KScTe₂ (No. 166) was studied in r2SCAN+rVV10, where its energy to give off solid Te equals 2.71 eV per Te atom and its mass that the first step gives off as Te equals 37.6 %.